First-principles data

When cubic ScN (+2.4% uniaxial deformation along [110]) is calculated with PBEsol, the density is 4.331 g/cm³, the mean distance to the nearest neighbour is 2.221 Å, the shortest distance from N to its first shell of neighbours is 2.221 Å, the longest distance from N to its first shell of neighbours is 2.256 Å and the mean transverse strain is -0.434 %. Measurements on unstrained ScN (Fm-3m) find a density of 4.2 g/cm³.